Simulation summary

Task: estimate the r²SCAN+rVV10 result for a free-standing ZrO2 slab (parent phase: tetragonal P42/nmc, orientation: (100), cation layers: 8) (planes indexed using lattice constants 3.6, 3.6, 5.2 Å, after adsorption of 3 HF on each face of the 37 Å² cell) (remark: not checked against measurements; it may have no barrier to the lower form; sensitive to the arrangement of H; only metastable).
Answer: cation layer 1 effective coordination number (layers numbered from the higher-vacuum-level side) 5.7, cation layer 2 effective coordination number (layers numbered from the higher-vacuum-level side) 6.9, cation layer 3 effective coordination number (layers numbered from the higher-vacuum-level side) 6.9, cation layer 4 effective coordination number (layers numbered from the higher-vacuum-level side) 6.8, cation layer 5 effective coordination number (layers numbered from the higher-vacuum-level side) 6.4 and cation layer 6 effective coordination number (layers numbered from the higher-vacuum-level side) 6.4